Computed values

According to r2SCAN, a copper dopant on a gold site (site 4 of 5) in MgAu14Al [P4/mmm, no. 123] (1 in 28) has an a of 5.825 Å, a c-axis lattice parameter of 8.055 Å, a doped-site bond distance d_avg, averaged over the 12 nearest neighbours of 2.807 Å and a volume change per atom of -0.993 %.

At the PET-OMat-S+D3(BJ) (machine-learned potential) level, a molybdenum dopant on a tantalum site in half-Heusler TaCoSn (1 in 8) shows a ΔE_sub of 1.1 eV.

At the PBEsol level, a germanium dopant on an antimony site (site 2 of 3) in Ba2Rh3PdSb4 [C222, no. 21] (1 in 12) shows a density of states within about 0.4 eV of the Fermi energy of 0.655 states/eV per atom.

According to OFR2, a neutral Y-on-Sn antisite in Y6CoSn2 [P31m] (27-atom cell) has a density of states within about 0.4 eV of the Fermi energy of 1.101 states/eV per atom.

At the HISS+SOC level, Cd2SPo [I-42d] shows an electron band mass of 0.07 m_0.

At the HSE06 level, Sc2Mn3Al [R-3m, no. 166] shows a density of states within about 0.4 eV of the Fermi energy of 0.532 states/eV per atom.

At the r2SCAN level, the (010) surface plane of Mg6InBi5 [P-1, no. 2] (13.1 Å film) (remark: doubtful: so small a gap may close between the k-points) shows a calculated E_gap of 0.1 eV.

According to HSE06, the (100) surface plane of ordered In0.4Al0.6P0.4As0.6 [Imm2, no. 44] (6.1 Å film) has an E_vac − E_CBM of 4.7 eV.

At the OFR2 level, a neutral Sb vacancy (4-fold site) in Sr2LaRh4Sb3 [P-4m2] (30-atom cell) shows a density of states within about 0.4 eV of the Fermi energy of 0.689 states/eV per atom.

At the r2SCAN level, Ti3IrCo2 [P-3m1] (remark: without LO-TO splitting) shows a highest optical phonon frequency at Γ of 286 cm-1.

At the rMS-RPBEl level, a bismuth dopant on a platinum site (site 1 of 2) in Ni3Ti-type TiPt3 (1 in 24) shows a density of states within about 0.4 eV of the Fermi energy of 0.578 states/eV per atom.

According to HSE06, NbTa7Mo [Imm2, no. 44] has a density of states within about 0.4 eV of the Fermi energy of 0.978 states/eV per atom and an alloy formation enthalpy from the I4/mmm parent compounds NbMo8 and NbTa8 of -45.21 meV atom⁻¹.

At the MS-PBEl level, CuHg2InS4 [Pmn2_1, no. 31] shows a calculated occupied-unoccupied gap of 0.000 eV.

At the r2SCAN level, Ga substituting for In in Ti5In3 [P63/mcm] (1 in 12) shows a density of states within about 0.4 eV of the Fermi energy of 1.071 states/eV per atom.

According to WC, the (110) surface of PtGe2 [Pnnm] (4.2 Å film) (remark: doubtful: it includes the strain energy of another functional's geometry) has an E_surf of 1.1 J m⁻².

According to LDA, the (11-20) surface of Cd3HgS2Se2 [R3m] (4.2 Å film) (remark: doubtful: it includes the strain energy of another functional's geometry) has an E_surf of 0.4 J m⁻².

According to LDA, Rb2CaZn2SeS3 [Cm] has an alloy formation enthalpy from the C2/m parent compounds Rb2CaZn2Se4 and Rb2CaZn2S4 of -0.395 meV atom⁻¹.

At the HSE06 level, a chlorine dopant on an iodine site in RbH2SeI [Pmma, no. 51] (12.5% Cl) shows a calculated widest DOS gap near the Fermi level E_F of 4.463 eV and a calculated occupied-unoccupied gap of 4.463 eV.

At the HSE06 level, Hf6Zr2Mn [P-62m] shows a density of states within about 0.4 eV of the Fermi energy of 0.890 states/eV per atom.

At the WC level, the (100) surface of Tl2HgSnTe4 [I-42m] (16.8 Å film) shows an E_vac − E_CBM of 4.6 eV.

At the LAK level, ordered Sn0.25Ge0.25Si0.5O2 [P2, no. 3] shows a calculated widest DOS gap near the Fermi level E_F of 4.202 eV and a calculated occupied-unoccupied gap of 4.202 eV.

According to PBEsol, Cd substituting for In in MgHf4InC2 [P-6m2] (1 in 4) has a density of states within about 0.4 eV of the Fermi energy of 0.521 states/eV per atom.

At the HSE06 level, MgSnO2 [Ama2, no. 40] shows a calculated widest DOS gap near the Fermi level E_F of 3.027 eV and a calculated occupied-unoccupied gap of 3.027 eV.

At the HISS level, the (100) surface of Au3In4Sb2 [Immm] (9.3 Å film) shows a density of states within about 0.2 eV of the Fermi energy of 0.268 states/eV per atom.

At the MACE-MPA-0 (machine-learned potential) level, Na2Pb2S3 [C2/m, no. 12] shows a lowest optical phonon frequency at Γ (imaginary shown as negative) of 41.45 cm-1.

At the TPSSh level, an arsenic dopant on a selenium site (4-fold site) in LaSe2 [C2/m, no. 12] (1 in 20) shows a net μ_spin per cell of 1 Bohr magnetons and a highest spin magnetic moment among all atomic sites of 0.325 Bohr magnetons.

According to SCAN, MgSiPAs [Cc] has an electron band mass of 0.35 m_0.

According to r²SCAN+SOC, the (10-10) surface plane of Zr6PdSe2 [P-62m, no. 189] (19.3 Å film) (remark: doubtful: it includes the strain energy of another functional's geometry) has an E_surf of 1.3 J m⁻².

At the PBEsol+D3(BJ) level, the (001) surface plane of KSbF6 [Fm-3m, no. 225] (4.5 Å film) shows an E_vac − E_CBM of 4.2 eV.

At the MACE-MPA-0 (machine-learned potential) level, a neutral Sb interstitial in In3Ga3P4Sb2 [P1] (36-atom cell, from the pure elements) shows a formation enthalpy of 1.2 eV.

According to r2SCAN, BaSrPt2Sn6 [Amm2] has a volume per atom of 27 Å³ per atom.

At the PBEsol level, the (100) surface plane of LaGaAl3 [I4mm, no. 107] (8.5 Å film) shows a density of states within about 0.2 eV of the Fermi energy of 0.502 states/eV per atom.